Simulation summary

Q: What does RPBE give for an ordered alloy with Sc on 1 of 6 Al sites in AlN (P63mc) (wurtzite structure, neutral Al5ScN6 cell of symmetry P31m, in shear on (10-10) along [-12-10], other stresses relaxed) (remark: not checked against measurements; earlier instabilities weren't tested)?
A: The ideal shear strength (first peak of the true stress) is 13.6 GPa, the engineering shear strain at the peak stress is 22.8 % and the change in the ideal shear strength from the pure host's is -24.1 %.

Q: What does PBEsol ΔSCF on r2SCAN+rVV10 geometries give for an N atom (in C4H12N2Si; bonded to 2 C and Si) of reacted SiH2(NMe2)2 (split into C4H12N2Si (on O and Ru) and 2 × H (on Ru)) on O-precovered Ru(0001) (0.25 ML, hcp sites, 2×2) (surface coverage 0.99 nm⁻²) (remark: not checked against measurements; other products may be lower)?
A: The core-level N 1s binding-energy shift (relative to N bonded to 2 C and Si in gaseous SiH2(NMe2)2, after adding the adsorbate-free surface's work function) is -0.66 eV.

Task: estimate the r2SCAN+rVV10 result for a freestanding anatase-phase (I41/amd) TiO2 nanosheet with (112) faces and 6 cation layers (pristine surfaces, 2D lattice optimized, areas of the initial as-cut cell) (remark: not checked against measurements; the k-mesh can miss a band edge).
Answer: ionisation energy (mean of both faces) 8.18 eV, electron affinity (mean of both faces) 5.49 eV and calculated band gap (counting any surface states) 2.69 eV

Task: estimate the rev-vdW-DF2 result for CHNH2 adsorbed on Ir(111) already carrying 9.7 F adatoms per square nanometre (slab area 1.03 × 10⁻¹⁴ cm² per cell).
Answer: shortest bond from adsorbate C to surface Ir 2.08 Å, shortest bond from adsorbate N to surface Ir 2.09 Å, C-H bond length within the adsorbate 1.10 Å, C-N bond length within the adsorbate 1.46 Å and N-H bond length within the adsorbate 1.04 Å

Q: What does DFT (r2SCAN) give for a Ga atom (bonded to 4 O; 3.94 Å from the defect) at interstitial H (charge -1; as H on metal; nearest metals In at 1.9 Å, In at 2.0 Å, In at 3.6 Å, In at 3.7 Å and In at 3.7 Å) in amorphous InGaZnO4 of low density (5.53 g/cm³) (remark: such values missed their lab check; a learned potential made the glass; usually not the lowest form at this charge)?
A: The quadrupole coupling C_Q of ⁷¹Ga is 14.0 MHz and the field-gradient asymmetry η is 0.89.

Task: estimate the DFT (r2SCAN) result for an O atom (bonded to 3 In; 3.73 Å from the defect) at interstitial H (charge +1; as a hydroxyl; nearest metals Ga at 2.4 Å, Zn at 2.5 Å, In at 2.5 Å, Zn at 2.7 Å and In at 2.7 Å) in non-crystalline In–Ga–Zn oxide with [In]:[Ga]:[Zn] = 4:2:3 (remark: not checked against measurements; a learned potential made the glass; without the cell's charged background, about 0.2 eV higher per unit of positive charge; with the core hole its sign may differ).
Answer: initial-state O 1s binding-energy shift (relative to its element's mean in the defect-free film) -0.17 eV and initial-state O 1s binding-energy shift (relative to the same atom without the defect) 0.11 eV

Task: estimate the PBEsol ΔSCF on r2SCAN+rVV10 geometries result for an F atom (in BF2; bonded to B; one of 2 alike) of reacted BF3 (split into BF2 (on O) and F (on Si)) on dried a-SiO2 slab with a free OH coverage of 1.4 nm⁻² and strained Si exposed at the surface (surface coverage 0.69 nm⁻²) (remark: not checked against measurements; one small patch, and a learned potential made the glass; the surface is metastable, as it has a lower form; other products may be lower).
Answer: core-level F 1s binding-energy shift (relative to F bonded to B in gaseous BF3) -1.46 eV

Q: What does HSE06 ΔSCF on r2SCAN+rVV10 geometries give for a surface Al atom (bonded to 3 O and Cl; 2.1 Å below the surface's top heavy atom; one of 7 alike) of chlorinated α-Al2O3(0001), with 5.1 terminal Cl and 5.1 bridging OH per nm² (remark: its lab check passed, but had no case like this)?
A: The core-level Al 2p3/2 binding-energy shift (relative to the substrate's own line) is -0.11 eV.

Q: What does transition-state theory on r2SCAN+rVV10 give for methoxo(methyl)bis(methylcyclopentadienyl)hafnium adsorbed on a full inhibitor layer of ethanol (bound by EtOH → C2H5O* + ½ H2; 6.7 per nm²) on W (110), bare (1.48 nm² of surface per supercell) (remark: not checked against measurements; with estimated vibrations)?
A: The Arrhenius activation energy of molecular desorption (250 °C) is 0.60 eV, the log10 of the prefactor of molecular desorption in s⁻¹ (250 °C) is 18.8, the log10 of the rate constant of molecular desorption in s⁻¹ (150 °C) is 11.6 and the log10 of the rate constant of molecular desorption in s⁻¹ (250 °C) is 13.0.

Task: estimate the DD-PBE0 on HSE06 geometries result for interstitial Si in 4H-SiC (P63mc) (4H polytype, charge +3, spin 1/2, about C3v symmetry, nucleus: C with 5 Si at 1.83 to 2.06 Å, 1.83 Å from the atom with the most spin, mean of 3 alike) (remark: this charge is never the stable one).
Answer: isotropic ¹³C hyperfine coupling a 15.5 MHz, axial ¹³C hyperfine coupling b (A∥ = a + 2b) 4.02 MHz and net spin on the atom (in its Voronoi cell) 0.042 electrons

Task: estimate the rev-vdW-DF2 result for the Zr_Si defect in the topmost plane of the Si-terminated (111) surface of NiSi2 (remark: this method missed its lab check on pure metals).
Answer: substitution energy (Zr taken from solid Zr, Si returned to solid Si) 0.22 eV and segregation energy (from the like site 4.6 Å deep, negative if this site is favored) 0.12 eV

Q: What does r2SCAN+rVV10 give for the etch step (*Si)3SiF + ClF(g) → (*Si)2SiF2 + *SiCl (ClF breaking the Si-Si back bond) on Si(111) with one F bonded to every outermost Si atom (periodic surface cell, 1.15 nm² in area) (remark: a ligand bridges two atoms, which the equation doesn't show; other bonds change too)?
A: The zero-point correction to the reaction energy (from the separated reactants to the product) is 0.04 eV.

Q: What does HSE06 on r2SCAN geometries give for an extra Co atom in amorphous SiO2 (Fermi level at mid-gap) (remark: not checked against measurements; a learned potential made the glass)?
A: The most stable charge state is 1 e.

Task: estimate the ωB97X-D3(BJ) result for gaseous Ga(NEt2)2⁻ (singlet, anion of: bis(diethylamido)gallium).
Answer: Hirshfeld charge on the Ga atom -0.06 e and Hirshfeld charge on each diethylamido ligand -0.47 e

Q: What does ωB97M-V//r2SCAN+rVV10 give for the reaction Ni* + 2 Cl* + PEt3(g) → Ni vacancy + NiCl2(PEt3)(g) at a top Ni atom (originally bonded to 5 Cl) on NiCl2(10-14) (1.44 nm² cell) (remark: not checked against measurements; a structure isn't fully relaxed; another spin state is close in energy)?
A: The overall reaction energy per atom removed is 2.02 eV.

Task: estimate the DFT (PBEsol) result for Y-doped polar orthorhombic Hf0.5Zr0.5O2 (Pca2₁) with Y on 12.5% of cation sites and charge-compensating vacancies on 3.12% of O sites (single-domain (111) epitaxial film at 0% in-plane biaxial strain, single Hf14Zr14Y4O62 SQS, 1 ∥ long axis, 3 ∥ polarization defined relative to the fluorite phase) (remark: not checked against measurements).
Answer: elastic constant C44 68 GPa, elastic constant C55 57 GPa and elastic constant C66 93 GPa

Q: What does LAK give for H on O's site in a stack of amorphous HfO2 between Pt(111) electrodes (1.9 Å from the electrode's outer plane at interface 1, at a site bonded to 2 Hf + 1 Pt, 9.9×10¹³ per cm²) (remark: one site in one model; the defect moves or rebonds away from this site; run without spin)?
A: The number of Bader electrons that the electrode gains from the defect is 1.47 and the Bader charge of the H atom is 0.53 e.

Task: estimate the rev-vdW-DF2 result for atomic Br on Si-precovered Mo(110) (14.3 Si/nm²) (slab area 1.12 × 10⁻¹⁴ cm² per cell).
Answer: shortest bond from adsorbate Br to surface Si 2.29 Å

Task: estimate the HISS result for Au_Hf in m-HfO2 (spin-polarized, total moment 1 μB at charge state +2 and 0 μB at charge state +1) (remark: the host itself traps this carrier about as well; this method missed its lab check).
Answer: transition level above valence band (+2/+1) 0.75 eV and transition level below conduction band (+2/+1) 5.82 eV

Q: What does r2SCAN-D4//ωB97X-D3(BJ) give for gaseous SiBr (name: bromosilylidyne radical) (remark: not checked against measurements)?
A: The vertical ionization energy is 7.52 eV, the vertical electron affinity is 1.30 eV, the adiabatic electron affinity is 1.47 eV and the anion vertical detachment energy is 1.62 eV.

Q: What does LAK on r2SCAN geometries give for an In atom (bonded to 5 O; 2.82 Å from the defect) at interstitial H (charge -1; as H on metal; nearest metals Zn at 1.7 Å, In at 2.0 Å, In at 2.8 Å, In at 3.0 Å and Zn at 3.1 Å) in non-crystalline In–Ga–Zn oxide with [In]:[Ga]:[Zn] = 5:1:6 (remark: such values missed their lab check, which had only other elements; a learned potential made the glass; usually not the lowest form at this charge)?
A: The quadrupole coupling C_Q of ¹¹⁵In is -148 MHz.

Task: estimate the PBE0-D3(BJ)/SMD//B3LYP-D4 result for hydrolysis of the Si–N bond in the SiCN cluster model Si(OH)3-NHCH3 by H2O in aqueous solution (alt. to lowest path found, associative mechanism, pure H₂O, 3 additional explicit H₂O) (remark: this method missed its lab check; ωB97M-V's Si-N barriers are far below those from measured etch rates).
Answer: Gibbs energy barrier at 25 °C (largest rise from the reactants or any minimum reached first) 49.0 kJ/mol

Task: estimate the optB88-vdW//rev-vdW-DF2 result for the elementary step TiCl4* + SiI3* → TiCl3* + SiClI3* on Si-terminated C54-TiSi2(111) (remark: this method puts whole depositions too far uphill).
Answer: reaction energy (each species adsorbed separately) 0.80 eV

Task: estimate the PBE0-D3(BJ)//ωB97X-D3(BJ) result for the gas-phase dissociative ionization e⁻ + ZrCpBr2 → ZrCpBr + Br⁺ + 2 e⁻ (remark: not checked against measurements).
Answer: thermochemical threshold energy at 0 K 16.17 eV